DFT results

When a (103)-oriented ordered BeTe$_{0.5}$Se$_{0.5}$ surface in I$\bar{4}$2d, #122 is calculated with r2SCAN, the surface energy per unit area is 0.65 J m-2. When thallium niobium oxide (Tl$_{4}$Nb$_{4}$O$_{13}$) in Pmma, #51 is calculated with r2SCAN, the formation energy from the elements is -2.25 eV per atom. When In4Te3 in Pnnm is calculated with r2SCAN+rVV10, the ρ is 6.19 g/cm^3, the ΔE vs. competing phases is -2 meV per atom and the cohesive energy is 2.94 eV per atom. We ran band alignment in G0W0 (on r2SCAN's bands) on a (110)-oriented Al$_{2}$SiTe surface in I$\bar{4}$2d, #122 (atoms: as cut) and found that its ionization energy (G0W0) is 5.66 eV and its electron affinity from one-shot GW is 3.84 eV.